r²SCANh run on ordered Si0.5Ge0.5 (space group Pmma) finished: calculated widest band gap in the vicinity of the Fermi level = 1.039 eV, calculated gap between the highest occupied and lowest unoccupied levels = 1.039 eV; vs measured: Si0.5Ge0.5 (alloy, amorphous): optical gap = 1.43 eV (film, hydrogenated a-Si,Ge:H, about 50 at.% Ge, magnetron sputtered, Tauc plot)
GGA-PBEsol run on Al7As2Sb5 (space group P1), point defect V_Sb⁰ (site 4 of 5), 42-atom supercell (remark: doubtful) finished: total spin magnetic moment of the cell = 0.099 μB, maximum local spin moment = 0.011 μB
optB88-vdW run on Mg6Pd2Cu (11-20) (space group P-3m1), 4.6 Å thick (remark: doubtful: it includes the strain energy of another functional's geometry) finished: surface energy = 0.78 J/m^2
MS-PBEl run on Ba2BiI (space group R-3m), La substituting for Ba, 1 in 14 (remark: doubtful: it includes the strain energy of another functional's geometry) finished: energy of substitution = 0.87 eV
GGA-PBEsol run on RhTeBr, point defect Te_Br⁰ in a sheet, 36-atom supercell finished: vertical distance between the top and bottom atoms = 4.979 angstrom, average outward displacement of the defect's nearest neighbors = 0.049 angstrom, max. displacement of host atoms = 0.129 angstrom
r²SCAN run on Ta3Sn (space group Pm-3n), point defect Sb_Ta, 1 in every 24 substituted finished: electronic DOS in a window of about ±0.4 eV centered on the Fermi energy = 0.718 states/eV per atom
r²SCAN+rVV10 run on Cu3AsSe4 (space group I-42m), Cr substituting for As, 1 in 4 finished: electronic DOS in a window of about ±0.4 eV centered on the Fermi energy = 0.421 states/eV per atom, spin polarization near EF = 6.19 %, total spin magnetic moment of the cell = 2.043 μB, maximum local spin moment = 2.723 μB
rev-vdW-DF2 run on Ba2AuAg3Sn4 (space group C222) finished: electronic DOS in a window of about ±0.4 eV centered on the Fermi energy = 0.461 states/eV per atom
optB88-vdW run on AuAl7 (space group Fm-3m), point defect C_i⁰, 64-atom cell, Au-rich growth conditions (remark: doubtful: it includes the strain energy of another functional's geometry) finished: defect formation energy = 0.89 eV
mBJ run on 2H-BaNiO3 (space group P63/mmc), Ir substituting for Ni, 1 in 6 finished: total spin magnetic moment of the cell = 1 μB, maximum local spin moment = 0.836 μB
r²SCAN run on calcium metagermanate (001) (space group C2/c), 8.0 Å thick finished: electron affinity χ = 3.31 eV
r²SCAN+SOC run on TaNb11 (001) (space group Immm), 9.8 Å thick finished: electronic DOS in a window of about ±0.2 eV centered on the Fermi energy = 0.892 states/eV per atom